{"compound": "amorphous InGaZnO4", "system": "Ga atom (bonded to 4 O; 3.76 Å from the defect) at an O vacancy holding one H (charge +1; as H on metal; the missing O was bonded to 2 Ga and 1 Zn; nearest metals Ga at 1.9 Å, Zn at 2.4 Å, Ga at 2.9 Å, Ga at 3.0 Å and In at 3.5 Å)", "method": "LAK on r²SCAN geometries", "remark": "such values missed their lab check; a learned potential made the glass", "⁷¹Ga NMR quadrupolar coupling parameter C_Q [MHz]": 14.1}
{"compound": "TaNiB", "space_group": "Cmcm", "system": "DFT-r2SCAN optimised structure, c0 < a0 < b0", "method": "r²SCAN + Boltzmann transport with a constant mean free path", "remark": "this method missed its lab check; a component's sign depends on the scattering that is assumed; the bands' parts of the mean Hall coefficient nearly cancel, so unequal scattering could change even its sign; so anisotropic that a polycrystal's value can lie far from the mean", "low-field Hall coefficient R0 for H ∥ a at T = 295 K [×10⁻¹⁰ m³/C]": 1.72, "weak-field ordinary Hall coefficient at 295 K with the magnetic field along the b axis [×10⁻¹⁰ m³/C]": 3.80, "295 K low-field ordinary Hall coefficient (B along c, electrons negative, holes positive) [×10⁻¹⁰ m³/C]": -1.60, "ordinary Hall effect (OHE) coefficient averaged over orientations at 295 K (weak field, negative for electrons) [×10⁻¹⁰ m³/C]": 1.30}